Calculated properties

transition-state theory on HSE06-D3(BJ)//r²SCAN+rVV10 predicts that the reaction O-H* + MoO2Br2 → O-MoO2Br* + HBr on methylated amorphous SiO2 (a model of SiOCH), with 2.8 Si-CH3 and 1.4 OH per nm² (1.45 nm² cell, gas at 10 Pa) (remark: r2SCAN+rVV10 missed its lab check on sticking probabilities; one patch of a glass that a learned potential made; the slab may have a lower form) has a log10 of the net rate per site in s⁻¹ at 150 °C, ignoring competing reactions of -1.2, a log10 of the net rate per site in s⁻¹ at 250 °C, ignoring competing reactions of -1.2, a log10 of the net rate per site in s⁻¹ at 350 °C, ignoring competing reactions of -1.2 and a log10 of the net rate per site in s⁻¹ at 450 °C, ignoring competing reactions of -1.2.
transition-state theory on rev-vdW-DF2//r²SCAN+rVV10 gives the reaction Mo(C6H6)2 → Mo(C6H6)* + C6H6 at a full inhibitor layer of acetylacetone (enol) (bound by Hacac + NH2* → C5H7O2* + NH3; 3.4 per nm²), less one molecule per cell, on amorphous Si3N4 surface with 4.3 NH2 nm⁻² and 4.3 NH nm⁻² (at a gas pressure of 10 Pa, in a 1.16 nm² simulation cell) (remark: not checked against measurements; a structure isn't fully relaxed; an unconfirmed saddle; an upper limit; assumes that the by-product leaves freely; its edge-sharing tetrahedra may be unusually reactive; one patch of a glass that a learned potential made; the final products' energy is unknown; the slab has a lower form; with estimated vibrations) a log10 of the net rate per site in s⁻¹ at 150 °C, ignoring competing reactions of -22.0, a log10 of the net rate per site in s⁻¹ at 250 °C, ignoring competing reactions of -17.8 and a log10 of the net rate per site in s⁻¹ at 350 °C, ignoring competing reactions of -15.0.
transition-state theory on rev-vdW-DF2//r²SCAN+rVV10 gives the reaction RuCpEt(CO)2 → Ru(C5H5)Et(CO)* + CO* (RuCpEt(CO)2 = dicarbonyl(cyclopentadienyl)(ethyl)ruthenium) at a full inhibitor layer of acetic acid (bound by AcOH → C2H3O2* + ½ H2; 7.6 per nm²) on pristine Ru(0001) (at a gas pressure of 10 Pa, in a 1.57 nm² simulation cell) (remark: not checked against measurements; a surface atom is drawn up, over an unknown barrier; from a constrained structure, not a true saddle; the final products' energy is unknown; the top may be a constrained point on the way into the layer; with estimated vibrations) a log10 of the net rate per site in s⁻¹ at 150 °C, ignoring competing reactions of -59.0, a log10 of the net rate per site in s⁻¹ at 250 °C, ignoring competing reactions of -48.3 and a log10 of the net rate per site in s⁻¹ at 350 °C, ignoring competing reactions of -41.0.